Simulation summary

According to DFT (LDA), an As-on-S substitution (site 2 of 2) in Cd2Zn2S3Se (Fmm2, #42) (1 in every 12 substituted) (remark: doubtful: the moment doesn't fit the electron count, so bands are partly filled on this k-mesh) has a total magnetization of the cell of 0.896 μ_B and a maximum local spin moment of 0.466 μ_B.